Na2FeO3 (space group P-1, #2) was studied in r2SCAN+U, where its energy of formation equals -1.64 eV per atom.
BaMnRuP2 (space group P4/nmm, #129) was studied in r²SCAN, where its energy of formation equals -1.06 eV per atom.
GdBi2 (space group P4/nmm, #129) was studied in r²SCAN, where its energy of formation equals -0.59 eV per atom.
Within r2SCAN+U+rVV10, Rb2AgCoCl6 (space group P4/mmm) is found to have an energy of formation of -1.41 eV per atom.
LaI3 (space group P63/m) was studied in r2SCAN+rVV10, where its energy of formation equals -1.76 eV per atom. Experimentally, LaI3 (Cmcm) has a formation enthalpy of -668.9 kJ/mol (298 K).
Within r2SCAN+rVV10, Bi2O2(SeO3) (space group Cm, #8) is found to have an energy of formation of -1.22 eV per atom. Experimentally, Bi2O2(SeO3) (Aem2) has a formation enthalpy of -902.5 kJ/mol (298.15 K, determinations scatter widely, none recommended, solution calorimetry).
Within PBE, Fe2Ni2Pt (space group P4/m) is found to have an energy of formation of -0.14 eV per atom.
NbCoSn (space group F-43m, #216) was studied in r²SCAN, where its energy of formation equals -0.30 eV per atom.